{"formula": "GeSi5N8", "sg": "I-4", "case": "silicon-site aluminum (Al(Si)) (site 2 of 2), 20% Al substitution", "xc": "DFT (PBEsol)", "net spin magnetic moment per cell [μ_B]": 1, "maximum site-projected spin moment [μ_B]": 0.099}
{"formula": "B1 AlAs", "case": "(110) slab, 13.0 Å thick", "xc": "DFT (PBE)", "E_vac − E_F [eV]": 4.68}
{"formula": "TiNb2AlC2", "sg": "P3m1", "case": "neutral aluminum-on-titanium antisite (Al(Ti)) (6-fold site), 48-site supercell", "xc": "DFT (PBEsol)", "mean outward relaxation of the nearest neighbours around the defect [Å]": -0.007, "largest host-atom relaxation distance [Å]": 0.015}
{"formula": "Pt2GeSi", "sg": "Pmn2_1", "case": "(100) slab, 5.4 Å thick", "xc": "DFT (PBEsol)", "electronic density of states near the Fermi level (within about 0.2 eV) [states/eV per atom]": 0.437}
{"formula": "CuSnO2", "sg": "P4mm", "case": "sheet, 3 layers", "xc": "rev-vdW-DF2", "remark": "doubtful", "energy of cleavage [J/m²]": 0.34}
{"formula": "ScInN2", "sg": "P4/mmm", "case": "(110) surface, 11.5 Å film", "xc": "r2SCAN+SOC", "calculated energy gap [eV]": 0.27}
{"formula": "VFeSb", "sg": "F-43m", "case": "(110) slab, 4.0 Å thick", "xc": "DFT (PBEsol)", "remark": "doubtful", "calculated energy gap [eV]": 0.00}
{"formula": "Pd4Se", "sg": "P-421c", "case": "(001) surface, 11.3 Å film", "xc": "DFT (PBEsol)", "surface formation energy [J/m²]": 1.42}